DFT results

r²SCAN predicts that S2 Te1 Zn3 in Cc, monoclinic has a mean onsite force constant of the zinc atoms of 99 N/m, a mean onsite force constant of the tellurium atoms of 144 N/m and a mean onsite force constant of the sulfur atoms of 140 N/m.